At the DFT-PBEsol level, a palladium substitutional on iridium (Pd_Ir) (site 2 of 3) in Sc3Ir2Ni (P-3m1) (1/12 substitution) shows a substitution energy of 0.13 eV.
At the DFT (LDA) level, a sulfur substitutional on oxygen (S_O) (site 2 of 3) in barium tungstate (BaWO4) (P21/m) (1/16 substitution) (remark: doubtful: it includes the strain energy of another functional's geometry) shows a substitution energy of 2.96 eV.